{"compound": "amorphous Ga₂O₃", "system": "O atom (bonded to 3 Ga at 1.90 to 2.12 Å), defect-free, melt-quenched sample 7", "method": "r2SCAN with semicore states", "remark": "such values missed their lab check; a learned potential made the glass", "nuclear quadrupole coupling constant C_Q of ¹⁷O [MHz]": 5.27}